At the r2SCAN+rVV10 level, CaZrBi (I4/mmm) shows an ε_2 at 0.5 eV excluding the intraband (Drude) term of 23, an ε_2 at 0.75 eV excluding the intraband (Drude) term of 16, an ε_2 at 1 eV excluding the intraband (Drude) term of 11, an ε_2 at 1.25 eV excluding the intraband (Drude) term of 8.5, an ε_2 at 1.5 eV excluding the intraband (Drude) term of 12 and an ε_2 at 2 eV excluding the intraband (Drude) term of 7.1.
At the r²SCAN level, Ca₄Hg₃Sb (I4/mmm) shows an ε_2 at 3 eV excluding the intraband (Drude) term of 7.1 and an ε_2 at 5 eV excluding the intraband (Drude) term of 4.6.
At the r²SCAN level, Ca₂IrN₂ (I4/mmm) shows an ε_2 at 0.5 eV excluding the intraband (Drude) term of 31, an ε_2 at 0.75 eV excluding the intraband (Drude) term of 12, an ε_2 at 1 eV excluding the intraband (Drude) term of 7.9, an ε_2 at 1.25 eV excluding the intraband (Drude) term of 4.8, an ε_2 at 1.5 eV excluding the intraband (Drude) term of 4.1 and an ε_2 at 2 eV excluding the intraband (Drude) term of 11.
At the r2SCAN+rVV10 level, Ba2TeSe3 (Immm) shows an ε_2 at 0.5 eV excluding the intraband (Drude) term of 0.01, an ε_2 at 0.75 eV excluding the intraband (Drude) term of 0.03, an ε_2 at 1 eV excluding the intraband (Drude) term of 0.19, an ε_2 at 1.25 eV excluding the intraband (Drude) term of 0.34, an ε_2 at 1.5 eV excluding the intraband (Drude) term of 1.3 and an ε_2 at 2 eV excluding the intraband (Drude) term of 1.1.
At the r²SCAN level, Pt2Zn4GaAl (P-6m2) shows an ε_2 at 0.5 eV excluding the intraband (Drude) term of 25, an ε_2 at 0.75 eV excluding the intraband (Drude) term of 16, an ε_2 at 1 eV excluding the intraband (Drude) term of 14, an ε_2 at 1.25 eV excluding the intraband (Drude) term of 7.3, an ε_2 at 1.5 eV excluding the intraband (Drude) term of 7.0 and an ε_2 at 2 eV excluding the intraband (Drude) term of 16.
At the r2SCAN+rVV10 level, GaAlBi₂ (R3m) shows an ε_2 at 3 eV excluding the intraband (Drude) term of 14 and an ε_2 at 5 eV excluding the intraband (Drude) term of 11.
According to r²SCAN, Zr6RuN (P-1) has an ε_2 at 3 eV excluding the intraband (Drude) term of 17 and an ε_2 at 5 eV excluding the intraband (Drude) term of 8.1.
At the r²SCAN level, SrTiTaIr₂ (I-4m2) shows an ε_2 at 3 eV excluding the intraband (Drude) term of 11 and an ε_2 at 5 eV excluding the intraband (Drude) term of 12.